Calculated properties

We ran r2SCAN on CaMg3Zn [P21/m] and found that its second-order elastic constant C11 is 59.0 GPa, its second-order elastic constant C12 is 33.6 GPa, its second-order elastic constant C13 is 18.7 GPa, its second-order elastic constant C22 is 36.5 GPa, its second-order elastic constant C23 is 31.2 GPa and its second-order elastic constant C33 is 67.1 GPa. When SnGa3Cu4La2 [P-4m2] is calculated with r2SCAN, the Im ε_inter at ħω = 3 eV is 8.8 and the Im ε_inter at ħω = 5 eV is 8.1. When Zn3Pt2IrY3 [P-62m] is calculated with r2SCAN, the modulus of rigidity is 35.6 GPa, the E is 96.5 GPa, the lateral contraction ratio ν is 0.36, the density is 9.96 g cm⁻³, the bulk modulus under hydrostatic loading is 113 GPa and the AU is 0.22. We ran HSE06 on Al2Po3 [Imm2] and found that its calculated band gap is 0.60 eV. When Pt12NiCo3 [P4/mmm] is calculated with r2SCAN, the magnitude of the Co spin magnetic moment with spin-orbit coupling is 2.28 μ_B, the magnitude of the Ni spin magnetic moment with spin-orbit coupling is 0.91 μ_B, the magnitude of the Pt spin magnetic moment with spin-orbit coupling is 0.25 μ_B and the net spin magnetisation including spin-orbit coupling is 10.38 μB per formula unit. We ran r2SCAN on Cu2IrNi [C2/m] and found that its unscreened free-carrier plasma energy ħω_p is 5.15 eV, its smallest principal value of unscreened ħω_p is 3.13 eV, its lowest plasmon frequency is 16.53 eV, its quasi-static Q_LSPR (−ε1/ε2) at 633 nm is 0.48, its solar absorptivity of the opaque material is 30 % and its visible transmittance T_vis at a film thickness of 10 nm is 19 %. We ran r2SCAN on Ba2Zn4Ga3Sn [P-4m2] and found that its D(EF) is 0.41 per eV per atom. We ran r2SCAN on ScAl3C3 [P63/mmc] and found that its average Bader volume of Sc is 9.3 Å³, its average Bader volume of Al is 4.3 Å³ and its average Bader volume of C is 19.6 Å³. We ran r2SCAN on PbVO2(SeO3)F [Pbca] and found that its occupation n_4p per Se atom is 2.1, its selenium 4p band centre (filled states only, valence band top at zero) is -4.58 eV, its occupation n_2p per O atom is 4.8, its oxygen 2p band centre (filled states only, valence band top at zero) is -2.45 eV, its occupation n_2p per F atom is 5.6 and its fluorine 2p band centre (filled states only, valence band top at zero) is -3.26 eV. We ran r2SCAN on Zr3Sc [Imm2] and found that its nearest-neighbour Sc–Zr distance is 3.17 Å and its distance between nearest zirconium atoms is 3.17 Å. When Y4BiTe2Se [P2/m] is calculated with r2SCAN+rVV10, the intensity reflection coefficient at 450 nm is 26 %, the intensity reflection coefficient at 550 nm is 26 %, the intensity reflection coefficient at 633 nm is 27 % and the intensity reflection coefficient at 650 nm is 28 %. When Ba6PdPt2 [P-31m] is calculated with r2SCAN+rVV10, the second-order elastic constant C11 is 35.1 GPa, the second-order elastic constant C12 is 11.3 GPa, the second-order elastic constant C13 is 7.6 GPa, the second-order elastic constant C33 is 19.4 GPa, the second-order elastic constant C44 is 2.9 GPa and the second-order elastic constant C15 is 2.6 GPa.